Simulation summary

With HSE06, we obtain for an O_i⁰ center in triclinic Hg10SSeTe8 (P1) (40-atom cell, μi = μi(pure element)) (remark: doubtful: it includes the strain energy of another functional's geometry) a ΔEf of -0.33 eV.
Calculations on O substituting for N (site 2 of 3) in Ti7C2N5 (R-3m) (20% O) with HISS yield an average DOS within approximately ±0.4 eV of the Fermi level of 0.312 states/eV per atom.
With HISS, we obtain for the (11-20) surface of BaCeN2 (P63/mmc) (9.1 Å film) a VBM depth below vacuum of 2.20 eV.
With PBEsol, we obtain for trigonal BaScV2O8 (P-3m1) an average DOS within approximately ±0.4 eV of the Fermi level of 0.643 states/eV per atom, a spin polarisation near the Fermi level of -28.06 % and a highest spin moment of any atom of 0.115 μ_B.
With optPBE-vdW, we obtain for a tetragonal Ag4CuIn(110) slab (P4/mmm) (6.3 Å slab) (remark: doubtful) an average DOS within approximately ±0.2 eV of the Fermi level of 0.502 states/eV per atom.
With LDA, we obtain for a (001) slab of monoclinic RbSiH3 (rubidium silanide) (P2_1/m) (13.2 Å slab) a VBM depth below vacuum of 4.52 eV.
With r²SCAN, we obtain for a neutral Ag vacancy in BaSrAg2Zn2 (P-3m1) (24-atom cell, from the pure elements) a ΔEf of 0.80 eV.
Calculations on a hexagonal TaNbInC(11-20) slab (P-6m2) (4.7 Å slab) with HISS yield a workfunction of 3.84 eV.
Calculations on a neutral P-on-As antisite in InB3P2As2 (Amm2) (72-atom cell) with HSE06 yield an average DOS within approximately ±0.4 eV of the Fermi level of 0.010 states/eV per atom.
With MS1, we obtain for a rhombohedral AgCrTe2(10-10) slab (R-3m) (5.7 Å slab) an average DOS within approximately ±0.2 eV of the Fermi level of 0.337 states/eV per atom, a spin polarisation near the Fermi level of 42.71 % and a highest spin moment of any atom of 3.892 μ_B.
Calculations on a tetragonal Ba2SrMg(110) slab (P4mm) (9.0 Å slab) with LDA yield a workfunction of 1.16 eV.
Calculations on the (010) surface of Sc4ZrN5 (Immm) (8.9 Å film) with r²SCAN (remark: doubtful) yield a workfunction of 2.34 eV.
Calculations on a Ta_V center in orthorhombic NbVO5 (Pnma) (on 1 of 4 sublattice sites) with HSE06 (remark: doubtful: it includes the strain energy of another functional's geometry) yield an energy of substitution of -1.10 eV.
With r²SCAN, we obtain for a tetragonal Cu8Si(100) slab (I4/mmm) (11.3 Å slab) an average DOS within approximately ±0.2 eV of the Fermi level of 0.333 states/eV per atom.
Calculations on the (110) surface of TiTe4 (P4/mcc) (13.7 Å film) with r²SCAN yield an average DOS within approximately ±0.2 eV of the Fermi level of 0.285 states/eV per atom.
Calculations on a Nb_Ti center in A15 Ti3Ir (Pm-3n) (on 1 of 24 sublattice sites) with HSE06 (remark: doubtful: the cells may differ in a second way, such as a distortion that only some of them made, so their differences needn't come from the stated change) yield an energy of substitution of -0.31 eV.
With PBEsol, we obtain for Pt substituting for Zn in Zn2PN3 (Cmc21) (1 in 12) an energy of substitution of 4.08 eV.
Calculations on a rhombohedral Al2B2P3Sb(11-20) slab (R3m) (3.7 Å slab) with LDA yield a calculated lowest direct band-gap energy E_dir of 0.673 eV.
Calculations on an In_Zn center (site 2 of 3) in trigonal Cd3Zn3Se2Te4 (P3m1) (on 1 of 9 sublattice sites) with r2SCAN+rVV10 (remark: doubtful: it includes the strain energy of another functional's geometry) yield an energy of substitution of 1.02 eV.
With r2SCAN+D3(BJ), we obtain for a sheet of YSI (Pmmn) (1 layer) a conduction-band effective mass of 0.59 m_0.
Calculations on a neutral In vacancy (site 3 of 3) in Ag2In (P-6m2) (48-atom cell) with r²SCAN (remark: doubtful) yield an average DOS within approximately ±0.4 eV of the Fermi level of 0.242 states/eV per atom.
Calculations on a Zn_Al center (site 3 of 3) in trigonal Al3B3As4Sb2 (P3m1) (dopant: Zn, 8.33%) with r²SCAN yield a calculated energy of the lowest unoccupied state relative to the highest occupied state of 0.000 eV.
With HSE06+D3(BJ), we obtain for monoclinic NbMoWSe6 (Cm) (remark: doubtful: it includes the strain energy of another functional's geometry) a formation enthalpy of -0.76 eV per atom.
With HISS, we obtain for a monoclinic Rb3As2(110) slab (C2/c) (6.3 Å slab) (remark: doubtful: it includes the strain energy of another functional's geometry) a surface energy σ of 0.09 J m-2.
Calculations on an orthorhombic MgHN(110) slab (Ama2) (8.8 Å slab) with mBEEF yield an electron affinity of 2.29 eV.
With r²SCAN, we obtain for tetragonal Ta2Pt (I4/mmm) a calculated VBM–CBM gap of 0.00 eV.
Calculations on an As_i⁰ center in trigonal Ga8As7Sb (P3m1) (48-atom supercell) with SOGGA yield a calculated energy of the lowest unoccupied state relative to the highest occupied state of 0.000 eV.
Calculations on a V_C⁰ center (site 5 of 5) in rhombohedral HfTi3CrC5 (R3m) (40-atom cell, μi = μi(pure element)) with PET-OMat-S (machine-learned potential) yield a ΔEf of -0.46 eV.
Calculations on tetragonal BaLa3Ag4 (P4/mmm) with HSE06 yield an average DOS within approximately ±0.4 eV of the Fermi level of 0.743 states/eV per atom.
Calculations on hexagonal NaBeP (P-6m2) with HSE12s yield a calculated lowest direct band-gap energy E_dir of 2.262 eV.
Calculations on a tetragonal ZrCo2Ni4(101) slab (I4/mmm) (3.7 Å slab) with AM05 (remark: doubtful: it includes the strain energy of another functional's geometry) yield a surface energy σ of 3.00 J m-2.
Calculations on a Ga_Mg center in B1 magnesia (dopant: Ga, 3.7%) with DD-r2SCANH yield a calculated widest band gap in the vicinity of the Fermi level of 4.896 eV and a calculated energy of the lowest unoccupied state relative to the highest occupied state of 2.313 eV. When undoped MgO (magnesia, Fm-3m) is measured, the band gap is 7.8 eV.